| Compound | Symmetry | Case | Theory | Remark | Result |
|---|---|---|---|---|---|
| Al$_3$Nb | I4/mmm, tetragonal | pair made of a missing Al atom and a N interstitial (v$_{\mathrm{Al}}$–N$_{\mathrm{i}}$), Al vacancy at Wyckoff 2b, D0_22 structure | PBEsol + defect scattering theory | not checked against measurements; only the initial slope, as a whole at.% may add far less; may not be converged with the cell's size | orientationally averaged specific residual resistivity (dilute limit) 45.1 μΩ cm per at.% |
| an O vacancy near the interface of SiO2 on the polar faces of Al0.25Ga0.75N | - | 1.4 Å into the amorphous SiO2 from interface 1, the metal face, (0001), of Al0.25Ga0.75N against SiO2, at a site bonded to 1 Ga + 2 Si | HSE | one site in one model; a metastable level; includes a wider rearrangement of the stack; this method missed its lab check; includes rebonding | ε$_{vert}$(-2→-1) − E$_{VBM}$(Al$_{0.25}$Ga$_{0.75}$N) 1.68 eV; E$_{rel}$ (q: -2 → -1, after the vertical transition) 1.26 eV; configuration coordinate displacement ΔQ for the -1/-2 transition 9.7 amu^½ Å |
| cubic Y$_2$O$_3$ | Ia$\bar{3}$, cubic | Co on the Y site (Co$_{\mathrm{Y}}$), at the Y site with 6 O neighbors (average distance 2.28 Å), spin moment 3 μB in the +1 charge state and 4 μB in the 0 charge state, with the +1 charge state in a metastable structure | HISS | the same atoms are lower as another defect; such values missed their lab check | vertical emission energy for radiative electron capture at charge state +1 4.28 eV |
| α-quartz SiO$_2$ | P3$_2$21, trigonal | pair made of S on the O site and Ge on the Si site (S$_{\mathrm{O}}$–Ge$_{\mathrm{Si}}$), ground-state configuration in each charge state | r²SCAN | the supercell may bias an open shell's anisotropy; not checked against measurements | P$_{min}$ (q = +1, E$_F$ at VBM), lowest principal value of the elastic dipole tensor P$_{ij}$ (P > 0 for expansion) 0.2 eV; middle eigenvalue of the elastic dipole tensor, charge state +1, E$_F$ at the valence band maximum (positive for lattice expansion) 2.6 eV; elastic dipole tensor, max. principal value (q = +1, E$_F$ at VBM, > 0 for expansion) 7.6 eV |